* methylated amorphous SiO2 (a model of SiOCH), with 2.8 Si-CH3 and 1.4 OH per nm², bis(ethylcyclopentadienyl)ruthenium adsorbed on a full inhibitor layer of methanesulfonic acid (bound by MeSO3H + OH* → CH3SO3* + H2O; 0.7 per nm²), 1.45 nm² cell: transition-state theory on optB88-vdW//r2SCAN+rVV10 (remark: not checked against measurements; one patch of a glass that a learned potential made; the slab may have a lower form; with estimated vibrations) Arrhenius activation energy of molecular desorption at 250 °C 0.75 eV, log10 k_des (k_des in s⁻¹) for desorption of the intact molecule at 150 °C 9.2, log10 k_des (k_des in s⁻¹) for desorption of the intact molecule at 250 °C 11.0, log10 k_des (k_des in s⁻¹) for desorption of the intact molecule at 350 °C 12.1
* a-InGaZnO₄ model prepared by cooling at 270 K/ps, O atom (bonded to 1 In and 3 Zn; 3.17 Å from the defect) at an O vacancy holding one H (charge +1; as H on metal; the missing O was bonded to 2 In and 1 Ga; nearest metals Ga at 1.9 Å, In at 2.3 Å, In at 2.6 Å, Zn at 2.8 Å and In at 3.1 Å): DFT-r2SCAN (remark: such values missed their lab check; a learned potential made the glass; the sign means little, as η is near 1) ¹⁷O C_Q -2.51 MHz, asymmetry parameter of the nuclear quadrupole interaction 0.90
* amorphous In-Ga oxide (In:Ga = 1:5), O atom (bonded to 2 In and 2 Ga; 3.83 Å from the defect) at interstitial H (charge +1; as a hydroxyl; nearest metals Ga at 2.3 Å, Ga at 2.4 Å, Ga at 2.5 Å, In at 3.1 Å and In at 3.2 Å): LAK on r2SCAN geometries (remark: such values missed their lab check; a learned potential made the glass) ¹⁷O C_Q -2.48 MHz
* W(CH₃)₆(g) + Si₂H₆(g) → WSi₂(s) + 3 H₂(g) + 6 CH₃(g): r2SCAN+rVV10//rev-vdW-DF2 (remark: this method missed its lab check, putting depositions too far uphill) reaction energy (electronic) 5.10 eV, Δ_rG at 200 °C, p_i = 1 bar for every gas -0.17 eV, Δ_rG at 300 °C, p_i = 1 bar for every gas -1.12 eV, Δ_rG at 400 °C, p_i = 1 bar for every gas -2.07 eV
* InAs (F-43m) with Ge on 1.56% of the In sites (2.8×10²⁰ cm⁻³), periodic array of neutral dopants, at the undoped r2SCAN+rVV10 lattice, no spin-orbit coupling: LAK on r2SCAN geometries (remark: not checked against measurements) conduction band edge shift ΔE_c on doping (lowest split level) -0.109 eV, unfolded spectral weight of the lowest component of the split conduction band minimum 90 %, change in energy on doping of the second-lowest level arising from the conduction band edge splitting 0.608 eV, spectral weight of the second-lowest sublevel of the split CBM 8 %
* Cr3Si-type trimolybdenum silicide, orientation-averaged, single crystal, diffuse surface scattering (p = 0): RPBE + a Boltzmann size-effect model (remark: not checked against measurements; its bulk resistivity comes from a calculation that missed its lab check) ρ_film (5 nm, 295 K) 23.6 μΩ cm, ρ_film (10 nm, 295 K) 18.9 μΩ cm, ρ_film (20 nm, 295 K) 16.5 μΩ cm, ρ_film (50 nm, 295 K) 15.1 μΩ cm
* amorphous Si3N4 with 4.3 NH2 and 4.3 NH per nm², reaction [C5H7O2]* + Hf(MeCp)2Me(OMe) → Me* + [C5H7O2]Hf(MeCp)2(OMe) (Hf(MeCp)2Me(OMe) = methoxo(methyl)bis(methylcyclopentadienyl)hafnium) at a full inhibitor layer of acetylacetone (enol) (bound by Hacac + NH2* → C5H7O2* + NH3; 3.4 per nm²), less one molecule per cell,, 1.16 nm² cell: HSE06-D3(BJ)//r2SCAN+rVV10 (remark: not checked against measurements; its edge-sharing tetrahedra may be unusually reactive; one patch of a glass that a learned potential made; the slab has a lower form) energy change of reaction from isolated reactants to adsorbed products -1.56 eV, reaction energy including product desorption, relative to the separated reactants -0.48 eV
* suspended 8-cation-layer-thick membrane cut parallel to the (010) plane of polar orthorhombic HfO₂ (Pmn2_1), hkl relative to a 3.4 Å × 5.1 Å × 3.8 Å cell, unpassivated: r2SCAN on r2SCAN+rVV10 geometries (remark: not checked against measurements) ΔE_bulk of the parent phase relative to the m-phase (P21/c) 125.0 meV per cation